[r²SCAN] Nd2Ir in Pnma: B_0 = 68 GPa
[r²SCAN] cubic NbV2 (211) in #227: vacuum work function = 3.97 eV
[r2SCAN+rVV10] orthorhombic SSb3Sc4 in #65: B_0 = 78 GPa
[r²SCAN] Li3HoP2 in P-3m1: shear modulus = 58 GPa, tensile modulus = 135 GPa